DFT-r2SCAN predicts that indium gallium nitride (InGa7N8) [Cm] has a phononic thermal conductivity κ_ph parallel to the crystallographic a axis at 300 K from the BTE at the r2SCAN level of 90.25 W/m-K, a κ_L along b at 300 K (r2SCAN, phonon BTE) of 98.24 W/m-K, a lattice thermal conductivity along the c axis at 300 K (BTE, r2SCAN) of 93.04 W/m-K, a MFP below which phonons contribute 50% of κ_lat at 300 K (r²SCAN, BTE) of 490.4 nm, an average LTC at 300 K excluding isotope scattering, from r2SCAN Boltzmann transport calculations of 107.67 W/m-K and a τ_4ph⁻¹/τ_tot⁻¹ for heat-carrying modes (r2SCAN-BTE, T = 300 K) of 4.0 %.
DFT-r2SCAN predicts that LiNbO3-type ZnSnO3 [R3c] has a phononic thermal conductivity κ_ph parallel to the crystallographic a axis at 300 K from the BTE at the r2SCAN level of 7.49 W/m-K, a κ_L along b at 300 K (r2SCAN, phonon BTE) of 7.49 W/m-K, a lattice thermal conductivity along the c axis at 300 K (BTE, r2SCAN) of 8.65 W/m-K, a MFP below which phonons contribute 50% of κ_lat at 300 K (r²SCAN, BTE) of 57.2 nm, an average LTC at 300 K excluding isotope scattering, from r2SCAN Boltzmann transport calculations of 7.98 W/m-K and a τ_4ph⁻¹/τ_tot⁻¹ for heat-carrying modes (r2SCAN-BTE, T = 300 K) of 13.0 %.
r2SCAN+rVV10 predicts that Mg2SeS [P-4m2] has a phononic thermal conductivity κ_ph parallel to the crystallographic a axis at 300 K from the BTE at the r2SCAN level of 21.15 W/m-K, a κ_L along b at 300 K (r2SCAN, phonon BTE) of 21.15 W/m-K, a lattice thermal conductivity along the c axis at 300 K (BTE, r2SCAN) of 16.52 W/m-K, a MFP below which phonons contribute 50% of κ_lat at 300 K (r²SCAN, BTE) of 95.6 nm, an average LTC at 300 K excluding isotope scattering, from r2SCAN Boltzmann transport calculations of 20.99 W/m-K and a τ_4ph⁻¹/τ_tot⁻¹ for heat-carrying modes (r2SCAN-BTE, T = 300 K) of 11.0 %.
DFT-r2SCAN predicts that magnesium mercury telluride (MgHgTe2) [R3m] has a phononic thermal conductivity κ_ph parallel to the crystallographic a axis at 300 K from the BTE at the r2SCAN level of 2.01 W/m-K, a κ_L along b at 300 K (r2SCAN, phonon BTE) of 2.01 W/m-K, a lattice thermal conductivity along the c axis at 300 K (BTE, r2SCAN) of 1.32 W/m-K, a MFP below which phonons contribute 50% of κ_lat at 300 K (r²SCAN, BTE) of 22.6 nm, an average LTC at 300 K excluding isotope scattering, from r2SCAN Boltzmann transport calculations of 1.80 W/m-K and a τ_4ph⁻¹/τ_tot⁻¹ for heat-carrying modes (r2SCAN-BTE, T = 300 K) of 31.0 %.
DFT-r2SCAN gives Mg7SiN6 [Ibam] a phononic thermal conductivity κ_ph parallel to the crystallographic a axis at 300 K from the BTE at the r2SCAN level of 9.10 W/m-K, a κ_L along b at 300 K (r2SCAN, phonon BTE) of 9.26 W/m-K, a lattice thermal conductivity along the c axis at 300 K (BTE, r2SCAN) of 7.38 W/m-K, a MFP below which phonons contribute 50% of κ_lat at 300 K (r²SCAN, BTE) of 54.8 nm, an average LTC at 300 K excluding isotope scattering, from r2SCAN Boltzmann transport calculations of 8.68 W/m-K and a τ_4ph⁻¹/τ_tot⁻¹ for heat-carrying modes (r2SCAN-BTE, T = 300 K) of 6.4 %.
DFT-r2SCAN predicts that barium strontium oxide (BaSr4O5) [C2/m] has a phononic thermal conductivity κ_ph parallel to the crystallographic a axis at 300 K from the BTE at the r2SCAN level of 4.10 W/m-K, a κ_L along b at 300 K (r2SCAN, phonon BTE) of 5.01 W/m-K, a lattice thermal conductivity along the c axis at 300 K (BTE, r2SCAN) of 3.84 W/m-K, a MFP below which phonons contribute 50% of κ_lat at 300 K (r²SCAN, BTE) of 39.6 nm, an average LTC at 300 K excluding isotope scattering, from r2SCAN Boltzmann transport calculations of 4.17 W/m-K and a τ_4ph⁻¹/τ_tot⁻¹ for heat-carrying modes (r2SCAN-BTE, T = 300 K) of 8.1 %.
r2SCAN+rVV10 predicts that Mg2Sn2As3P [C2] has a phononic thermal conductivity κ_ph parallel to the crystallographic a axis at 300 K from the BTE at the r2SCAN level of 12.70 W/m-K, a κ_L along b at 300 K (r2SCAN, phonon BTE) of 11.45 W/m-K, a lattice thermal conductivity along the c axis at 300 K (BTE, r2SCAN) of 11.24 W/m-K, a MFP below which phonons contribute 50% of κ_lat at 300 K (r²SCAN, BTE) of 197.5 nm, an average LTC at 300 K excluding isotope scattering, from r2SCAN Boltzmann transport calculations of 12.24 W/m-K and a τ_4ph⁻¹/τ_tot⁻¹ for heat-carrying modes (r2SCAN-BTE, T = 300 K) of 9.5 %.
DFT-r2SCAN predicts that wurtzite zinc telluride has a phononic thermal conductivity κ_ph parallel to the crystallographic a axis at 300 K from the BTE at the r2SCAN level of 15.67 W/m-K, a κ_L along b at 300 K (r2SCAN, phonon BTE) of 15.67 W/m-K, a lattice thermal conductivity along the c axis at 300 K (BTE, r2SCAN) of 16.20 W/m-K, a MFP below which phonons contribute 50% of κ_lat at 300 K (r²SCAN, BTE) of 286.2 nm, an average LTC at 300 K excluding isotope scattering, from r2SCAN Boltzmann transport calculations of 16.42 W/m-K and a τ_4ph⁻¹/τ_tot⁻¹ for heat-carrying modes (r2SCAN-BTE, T = 300 K) of 19.3 %. In experiments on ZnTe (cubic, F-43m), the thermal conductivity is 0.18 W/(cm K), or 18 W/(m K) (300 K).
DFT-r2SCAN gives yttrium tungsten nitride (YWN2) [Pnma] (remark: without scattering by electrons; metallic, and in good metals electrons carry most of the heat; the lattice part leaves out scattering by electrons, so may be too high) a phononic thermal conductivity κ_ph parallel to the crystallographic a axis at 300 K from the BTE at the r2SCAN level of 17.80 W/m-K, a κ_L along b at 300 K (r2SCAN, phonon BTE) of 34.64 W/m-K, a lattice thermal conductivity along the c axis at 300 K (BTE, r2SCAN) of 16.99 W/m-K, an average LTC at 300 K excluding isotope scattering, from r2SCAN Boltzmann transport calculations of 23.60 W/m-K and a lattice thermal conductivity along the most conductive direction at 300 K (BTE, r2SCAN) of 34.64 W/m-K.
DFT-r2SCAN predicts that barium scandium fluoride (BaSc2F8) [C2/m] has a phononic thermal conductivity κ_ph parallel to the crystallographic a axis at 300 K from the BTE at the r2SCAN level of 3.27 W/m-K, a κ_L along b at 300 K (r2SCAN, phonon BTE) of 2.68 W/m-K, a lattice thermal conductivity along the c axis at 300 K (BTE, r2SCAN) of 3.62 W/m-K, a MFP below which phonons contribute 50% of κ_lat at 300 K (r²SCAN, BTE) of 8.3 nm, an average LTC at 300 K excluding isotope scattering, from r2SCAN Boltzmann transport calculations of 3.16 W/m-K and a τ_4ph⁻¹/τ_tot⁻¹ for heat-carrying modes (r2SCAN-BTE, T = 300 K) of 6.0 %.
DFT-r2SCAN gives wurtz-stannite Cu2MgSiSe4 a phononic thermal conductivity κ_ph parallel to the crystallographic a axis at 300 K from the BTE at the r2SCAN level of 3.74 W/m-K, a κ_L along b at 300 K (r2SCAN, phonon BTE) of 3.10 W/m-K, a lattice thermal conductivity along the c axis at 300 K (BTE, r2SCAN) of 3.69 W/m-K, a MFP below which phonons contribute 50% of κ_lat at 300 K (r²SCAN, BTE) of 133.4 nm, an average LTC at 300 K excluding isotope scattering, from r2SCAN Boltzmann transport calculations of 3.56 W/m-K and a τ_4ph⁻¹/τ_tot⁻¹ for heat-carrying modes (r2SCAN-BTE, T = 300 K) of 14.0 %.
DFT-r2SCAN predicts that M-yttrium orthotantalate [C2/c] has a phononic thermal conductivity κ_ph parallel to the crystallographic a axis at 300 K from the BTE at the r2SCAN level of 6.45 W/m-K, a κ_L along b at 300 K (r2SCAN, phonon BTE) of 4.37 W/m-K, a lattice thermal conductivity along the c axis at 300 K (BTE, r2SCAN) of 6.35 W/m-K, a MFP below which phonons contribute 50% of κ_lat at 300 K (r²SCAN, BTE) of 22.2 nm, an average LTC at 300 K excluding isotope scattering, from r2SCAN Boltzmann transport calculations of 5.64 W/m-K and a τ_4ph⁻¹/τ_tot⁻¹ for heat-carrying modes (r2SCAN-BTE, T = 300 K) of 5.1 %.
DFT-r2SCAN predicts that CuIn3P2Te2 [P-4m2] has a phononic thermal conductivity κ_ph parallel to the crystallographic a axis at 300 K from the BTE at the r2SCAN level of 12.97 W/m-K, a κ_L along b at 300 K (r2SCAN, phonon BTE) of 12.97 W/m-K, a lattice thermal conductivity along the c axis at 300 K (BTE, r2SCAN) of 7.76 W/m-K, a MFP below which phonons contribute 50% of κ_lat at 300 K (r²SCAN, BTE) of 115.2 nm, an average LTC at 300 K excluding isotope scattering, from r2SCAN Boltzmann transport calculations of 11.39 W/m-K and a τ_4ph⁻¹/τ_tot⁻¹ for heat-carrying modes (r2SCAN-BTE, T = 300 K) of 18.8 %.
r2SCAN+rVV10 gives NaInSn2 intermetallic [P2_12_12_1] a phononic thermal conductivity κ_ph parallel to the crystallographic a axis at 300 K from the BTE at the r2SCAN level of 1.08 W/m-K, a κ_L along b at 300 K (r2SCAN, phonon BTE) of 0.78 W/m-K, a lattice thermal conductivity along the c axis at 300 K (BTE, r2SCAN) of 0.81 W/m-K, a MFP below which phonons contribute 50% of κ_lat at 300 K (r²SCAN, BTE) of 25.9 nm, an average LTC at 300 K excluding isotope scattering, from r2SCAN Boltzmann transport calculations of 0.89 W/m-K and a τ_4ph⁻¹/τ_tot⁻¹ for heat-carrying modes (r2SCAN-BTE, T = 300 K) of 12.0 %.
DFT-r2SCAN predicts that LiAlSe2 [Pna21] has a phononic thermal conductivity κ_ph parallel to the crystallographic a axis at 300 K from the BTE at the r2SCAN level of 9.05 W/m-K, a κ_L along b at 300 K (r2SCAN, phonon BTE) of 8.56 W/m-K, a lattice thermal conductivity along the c axis at 300 K (BTE, r2SCAN) of 9.85 W/m-K, a MFP below which phonons contribute 50% of κ_lat at 300 K (r²SCAN, BTE) of 163.3 nm, an average LTC at 300 K excluding isotope scattering, from r2SCAN Boltzmann transport calculations of 9.57 W/m-K and a τ_4ph⁻¹/τ_tot⁻¹ for heat-carrying modes (r2SCAN-BTE, T = 300 K) of 11.0 %.
DFT-r2SCAN predicts that CaSc2O4 [Pnma] has a phononic thermal conductivity κ_ph parallel to the crystallographic a axis at 300 K from the BTE at the r2SCAN level of 4.88 W/m-K, a κ_L along b at 300 K (r2SCAN, phonon BTE) of 11.16 W/m-K, a lattice thermal conductivity along the c axis at 300 K (BTE, r2SCAN) of 4.74 W/m-K, a MFP below which phonons contribute 50% of κ_lat at 300 K (r²SCAN, BTE) of 20.4 nm, an average LTC at 300 K excluding isotope scattering, from r2SCAN Boltzmann transport calculations of 6.96 W/m-K and a τ_4ph⁻¹/τ_tot⁻¹ for heat-carrying modes (r2SCAN-BTE, T = 300 K) of 9.8 %.